Simulation summary

r2SCAN run on U₄Al₇Si₅ (I4/mmm) finished: N(EF) with SOC = 0.64 per eV per atom